Calculations on an O atom (bonded to 2 In, 1 Ga and 1 Zn; 3.27 Å from the defect) at an O vacancy holding one H (charge +1; as H on metal; the missing O was bonded to 3 In and 1 Zn; nearest metals In at 2.1 Å, In at 2.3 Å, In at 2.4 Å, Zn at 2.4 Å and Zn at 3.0 Å) in non-crystalline InGaZnO4 with LAK on r2SCAN geometries (remark: such values missed their lab check; a learned potential made the glass) yield a ¹⁷O quadrupolar coupling constant C_Q of -2.75 MHz.